DFT results

According to HSE12s, the (11-20) surface plane of Nb4CuGaC2 (space group P-6m2) (slab thickness = 4.7 Å) has an average DOS within approximately ±0.2 eV of the Fermi level of 0.394 states/eV per atom. At the PBEsol level, the (10-10) surface plane of LaNi3Si2 (space group P6_3/mmc) (slab thickness = 3.4 Å) shows an average DOS within approximately ±0.2 eV of the Fermi level of 1.030 states/eV per atom. According to r²SCAN+SOC, the (1 1 0) surface plane of Mg4Sc3Ag (space group P4/mmm) (slab thickness = 4.9 Å) has an average DOS within approximately ±0.2 eV of the Fermi level of 1.259 states/eV per atom. At the r2SCAN level, CrMn2Ni (space group P4/mmm) (remark: doubtful) shows an average DOS within approximately ±0.2 eV of the Fermi level of 0.679 states/eV per atom, a ⟨v_F⟩ of 2.848 10⁵ m/s, a near-E_F spin polarization of -3.35 % and a highest spin moment of any atom of 3.293 μB. At the optPBE-vdW level, the (1 1 0) surface plane of MnAu2Ga (space group Fm-3m) (slab thickness = 8.9 Å) shows an average DOS within approximately ±0.2 eV of the Fermi level of 0.499 states/eV per atom, a near-E_F spin polarization of -25.94 % and a highest spin moment of any atom of 4.024 μB. According to vdW-DF-C09, the (1 1 0) surface plane of CuAu-type LiBi (slab thickness = 7.1 Å) has an average DOS within approximately ±0.2 eV of the Fermi level of 0.464 states/eV per atom. According to HSE06, the (110) surface of Ir3CuAl4 (space group P4/mmm) (8.4 Å film) (remark: doubtful) has an average DOS within approximately ±0.2 eV of the Fermi level of 0.298 states/eV per atom. According to HSE06, the (1 0 0) surface plane of Y2Sb (space group I4/mmm) (slab thickness = 4.4 Å) has an average DOS within approximately ±0.2 eV of the Fermi level of 1.133 states/eV per atom. At the HSE06 level, the (110) surface of NpTe (space group Fm-3m) (10.8 Å film) (remark: doubtful) shows an average DOS within approximately ±0.2 eV of the Fermi level of 0.538 states/eV per atom. At the PBEsol level, the (001) surface of PtPd2Cu (space group Cmcm) (3.8 Å film) shows an average DOS within approximately ±0.2 eV of the Fermi level of 1.501 states/eV per atom. According to LDA, the (1 1 0) surface plane of TaCoNiAl (space group F-43m) (slab thickness = 8.3 Å) has an average DOS within approximately ±0.2 eV of the Fermi level of 0.831 states/eV per atom. According to BEEF-vdW, CeSi2 (space group I4_1/amd) has an average DOS within approximately ±0.2 eV of the Fermi level of 1.858 states/eV per atom. According to HSE06, a slab cut parallel to the (100) plane of Rh5Ge3 (≈14 Å thick, Rh → Pd substitution at the outermost Rh sites) has an average DOS within approximately ±0.2 eV of the Fermi level of 0.372 states/eV per atom. According to r2SCAN, BaLa3 (space group R-3m) has an average DOS within approximately ±0.2 eV of the Fermi level of 1.599 states/eV per atom and a ⟨v_F⟩ of 2.610 10⁵ m/s. At the LDA level, W2RuPt (space group I4/mmm) shows an average DOS within approximately ±0.2 eV of the Fermi level of 0.468 states/eV per atom and a ⟨v_F⟩ of 6.772 10⁵ m/s. According to r²SCAN+SOC, the (11-20) surface plane of BaZnGa (space group P6_3/mmc) (slab thickness = 6.5 Å) (remark: doubtful) has an average DOS within approximately ±0.2 eV of the Fermi level of 0.654 states/eV per atom.